DFT results

Within r²SCAN, Y5Zr3Ni16As12 (P-62m) is found to have a net magnetic moment μ of 0.00 μB/atom.

NaScSe2 (R-3m) was studied in r²SCAN+rVV10, where its net magnetic moment μ equals 0.00 μB/atom.

Sr2Mn2O5 (Amm2) was studied in r²SCAN+U, where its net magnetic moment μ equals 0.00 μB/atom.

Within GGA-PBE, CaYB8 (Cmmm) is found to have a net magnetic moment μ of 0.00 μB/atom.

Within r²SCAN+rVV10, NaHg$_2$O$_2$Cl (Cccm) is found to have a net magnetic moment μ of 0.00 μB/atom.

CoSnAs2O6 (I-42d) was studied in r²SCAN+U, where its net magnetic moment μ equals 0.00 μB/atom.

LiMnVO$_5$ (P$\bar{1}$) was studied in GGA-PBEsol, where its net magnetic moment μ equals 0.00 μB/atom.

Within GGA-PBEsol, Li$_2$VSiO$_5$ (lithium vanadyl silicate) (P4/nmm) is found to have a net magnetic moment μ of 0.00 μB/atom.

Cs3H2 (R32) was studied in r²SCAN, where its net magnetic moment μ equals 0.00 μB/atom.

BaNiP$_2$ (Cmcm) was studied in r²SCAN, where its net magnetic moment μ equals 0.00 μB/atom.

RuReO$_6$ (R$\bar{3}$) was studied in r²SCAN, where its net magnetic moment μ equals 0.00 μB/atom.

LiThMnGe2 (P42/mmc) was studied in r²SCAN, where its net magnetic moment μ equals 0.69 μB/atom.

Within r²SCAN, NiTc$_2$O$_8$ (C2/c) is found to have a net magnetic moment μ of 0.00 μB/atom.

Within GGA-PBE, MnVO3 (R-3) is found to have a net magnetic moment μ of 0.20 μB/atom.

V3N2 (R-3) was studied in GGA-PBE, where its net magnetic moment μ equals 0.00 μB/atom.

Within r²SCAN, TaNi6Ga (P4/mmm) is found to have a net magnetic moment μ of 0.00 μB/atom.

Within r²SCAN, Gd$_2$CSe (R$\bar{3}$m) is found to have a net magnetic moment μ of 0.00 μB/atom.

Sr$_2$CdSb$_2$ (Cmc2$_1$) was studied in HSE, where its net magnetic moment μ equals 0.00 μB/atom.

CsAgRe2O8 (P-3m1) was studied in HSE, where its net magnetic moment μ equals 0.00 μB/atom.

BaCu$_6$SiP (P4mm) was studied in r²SCAN+rVV10, where its net magnetic moment μ equals 0.00 μB/atom.

Within r²SCAN+U, GdAlWO6 (P312) (remark: the magnetic order is undecided) is found to have a net magnetic moment μ of 0.78 μB/atom.

beta1-Mg$_3$In was studied in GGA-PBE, where its net magnetic moment μ equals 0.00 μB/atom.

Within HSE, SrAuSb (P6$_3$/mmc) is found to have a net magnetic moment μ of 0.00 μB/atom.

CsKCdO2 (Pnma) was studied in r²SCAN, where its net magnetic moment μ equals 0.00 μB/atom.

Within r²SCAN+rVV10, BaHgTe2 (R-3m) is found to have a net magnetic moment μ of 0.00 μB/atom.

the lithium strontium manganese hydride LiSr2MnH6 (Fm-3m, cubic) was studied in GGA-PBE, where its net magnetic moment μ equals 0.00 μB/atom.

Within r²SCAN, LiYb$_2$ZnSn$_2$ (P$\bar{6}$m2) is found to have a net magnetic moment μ of 0.00 μB/atom.

Ag$_5$Fe$_3$Ga$_2$S$_{10}$ (Pm) was studied in r²SCAN, where its net magnetic moment μ equals 0.00 μB/atom.

Within r²SCAN, Li$_2$SiF$_6$ (lithium fluorosilicate) (P$\bar{3}$1m) is found to have a net magnetic moment μ of 0.00 μB/atom.

NiScO$_3$ (Cmcm) was studied in r²SCAN+U, where its net magnetic moment μ equals 0.00 μB/atom.

LiSnF$_3$ (R3m) was studied in rev-vdW-DF2, where its net magnetic moment μ equals 0.00 μB/atom.

Within r²SCAN+rVV10, 15R-ZnS (R3m) is found to have a net magnetic moment μ of 0.00 μB/atom.